DFT results

The reaction Hf(MeCp)2Me(OMe) → Hf(MeCp)2(OMe)* + Me* (Hf(MeCp)2Me(OMe) = methoxo(methyl)bis(methylcyclopentadienyl)hafnium) at a full inhibitor layer of ethanol (bound by EtOH → C2H5O* + ½ H2; 5.7 per nm²) on bare Ru(0001) (1.57 nm² cell, gas at 10 Pa) was studied in transition-state theory on r²SCAN+rVV10 (remark: not checked against measurements; an unconfirmed saddle; the inhibitors move aside, over an unknown barrier; with estimated vibrations), where its log10(ν / s⁻¹) of the reaction out of the adsorbed state at 250 °C equals 10.4 and its log10 k_fwd (k_fwd in s⁻¹, adsorbed reactant) at 250 °C equals -11.9.
Within transition-state theory on r²SCAN+rVV10, the reaction [C5H9O2]* + HfCl4 → Cl* + [C5H9O2]HfCl3 at a full inhibitor layer of pivalic acid (bound by tBuCOOH + NH2* → C5H9O2* + NH3; 3.4 per nm²), less one molecule per cell, on amorphous Si3N4 with surface densities of 4.3 NH2 and 4.3 NH per nm² (at a gas pressure of 10 Pa, in a 1.16 nm² simulation cell) (remark: not checked against measurements; an unconfirmed saddle; its edge-sharing tetrahedra may be unusually reactive; one patch of a glass that a learned potential made; the slab has a lower form; with estimated vibrations) is found to have a log10(ν / s⁻¹) of the reaction out of the adsorbed state at 250 °C of 13.1 and a log10 k_fwd (k_fwd in s⁻¹, adsorbed reactant) at 250 °C of -6.0.
Within transition-state theory on r²SCAN+rVV10, the reaction O-H* + Si3H8 → O-SiH2(SiH3)* + SiH4 on a-Al2O3 with a surface OH coverage of 7.2 per nm² (at a gas pressure of 10 Pa, in a 1.11 nm² simulation cell) (remark: this method missed its lab check on sticking probabilities; a higher saddle may lie on the way; includes a surface proton's move; one patch of a glass that a learned potential made; other bonds change too; the slab has a lower form; with estimated vibrations) is found to have a log10(ν / s⁻¹) of the reaction out of the adsorbed state at 250 °C of 11.6 and a log10 k_fwd (k_fwd in s⁻¹, adsorbed reactant) at 250 °C of 1.8.
The reaction Hf(NMe2)4 → C8H23HfN4* + H* (by C-H scission; Hf(NMe2)4 = tetrakis(dimethylamido)hafnium) at a full inhibitor layer of butylphosphonic acid (bound by BuPO3H2 → PC4H10O3* + H*; 3.8 per nm²), less one molecule per cell, on bare C54-TiSi2(001) (1.57 nm² cell, gas at 10 Pa) was studied in transition-state theory on r²SCAN+rVV10 (remark: not checked against measurements; the slab has a lower form; with estimated vibrations), where its log10(ν / s⁻¹) of the reaction out of the adsorbed state at 250 °C equals 8.1 and its log10 k_fwd (k_fwd in s⁻¹, adsorbed reactant) at 250 °C equals -0.5.
The reaction Si-H* + Si3H8 → Si-SiH2(SiH3)* + SiH4 on Si(100)-2×1:H, with a single H on every dimer atom (at a gas pressure of 10 Pa, in a 1.18 nm² simulation cell) was studied in transition-state theory on r²SCAN+rVV10 (remark: this method missed its lab check on sticking probabilities; with estimated vibrations), where its log10(ν / s⁻¹) of the reaction out of the adsorbed state at 250 °C equals 11.9 and its log10 k_fwd (k_fwd in s⁻¹, adsorbed reactant) at 250 °C equals -9.0.
The reaction Hf(NMe2)4 → Hf(NMe2)3* + NMe2* (Hf(NMe2)4 = tetrakis(dimethylamido)hafnium) at a full inhibitor layer of 3-hexyne (bound by hexyne → C6H9* + ½ H2; 2.7 per nm²), less one molecule per cell, on clean (111) surface of copper (at a gas pressure of 10 Pa, in a 1.48 nm² simulation cell) was studied in transition-state theory on r²SCAN+rVV10 (remark: not checked against measurements; an unconfirmed saddle; the inhibitors move aside, over an unknown barrier; with estimated vibrations), where its log10(ν / s⁻¹) of the reaction out of the adsorbed state at 250 °C equals 9.9 and its log10 k_fwd (k_fwd in s⁻¹, adsorbed reactant) at 250 °C equals -4.8.
The reaction [C2H3O2]* + Ru(C6H6)(chd) → [C2H3O2]Ru(C6H6)* + chd (Ru(C6H6)(chd) = (benzene)(1,3-cyclohexadiene)ruthenium) at a full inhibitor layer of acetic acid (bound by AcOH + OH* → C2H3O2* + H2O; 3.4 per nm²), less one molecule per cell, on a-SiO2 with a surface OH coverage of 4.1 per nm² (at a gas pressure of 10 Pa, in a 1.45 nm² simulation cell) was studied in transition-state theory on r²SCAN+rVV10 (remark: not checked against measurements; from a constrained structure, not a true saddle; one patch of a glass that a learned potential made; the constraint may raise the top; the slab has a lower form; the true top may be higher; with estimated vibrations), where its log10(ν / s⁻¹) of the reaction out of the adsorbed state at 250 °C equals 12.5 and its log10 k_fwd (k_fwd in s⁻¹, adsorbed reactant) at 250 °C equals -17.0.
Within transition-state theory on r²SCAN+rVV10, the reaction [O]* + MoCl5 → Cl* + [O]MoCl4* at a full inhibitor layer of pivalic acid (bound by tBuCOOH → C5H9O* + O* + ½ H2; 2.6 per nm²) on clean (110) surface of molybdenum (at a gas pressure of 10 Pa, in a 1.54 nm² simulation cell) (remark: not checked against measurements; from a constrained structure, not a true saddle; the adsorbed precursor is ionized, so this holds only at about one per cell; the rate leaves out the wait in a deeper state, so may be far too fast; the top may be a constrained point on the way into the layer; with estimated vibrations) is found to have a log10(ν / s⁻¹) of the reaction out of the adsorbed state at 400 °C of 12.4 and a log10 k_fwd (k_fwd in s⁻¹, adsorbed reactant) at 400 °C of 10.5.